DFT results

We ran DFT-r2SCAN on tetragonal TiNiPdZn (I-4m2) and found that its shear modulus is 57.1 GPa, its Young's modulus is 155 GPa, its Poisson ratio is 0.35, its density is 8.61 g/cm³, its hydrostatic bulk modulus is 174 GPa and its universal anisotropy index is 4.3.
When La3Al2Ge2 (Immm) is calculated with DFT-r2SCAN, the shear modulus is 46.2 GPa, the Young's modulus is 112 GPa, the Poisson ratio is 0.22, the density is 5.57 g/cm³, the hydrostatic bulk modulus is 65.8 GPa and the universal anisotropy index is 0.34.